## Al₅PAs₂Sb₂ (space group Cm, monoclinic)
PBE results
shortest bond length from Sb to its first coordination sphere: 2.643 Å
largest Sb–ligand distance in the first coordination shell: 2.678 Å

## AlGaIn₂Sb₄ (space group Pm, monoclinic)
PBEsol results
shortest bond length from Sb to its first coordination sphere: 2.645 Å
largest Sb–ligand distance in the first coordination shell: 2.826 Å

## As₃Sb (space group Pm, monoclinic)
PBEsol results
shortest bond length from Sb to its first coordination sphere: 2.714 Å
largest Sb–ligand distance in the first coordination shell: 3.031 Å

## In₆PAs₃Sb₂ (space group P3m1, trigonal), +2.4% biaxial strain in the (0001) plane, other dimensions held
PBE results
remark: doubtful: the k-mesh, or the interpolation on it, may be too coarse
shortest bond length from Sb to its first coordination sphere: 3.149 Å
largest Sb–ligand distance in the first coordination shell: 3.192 Å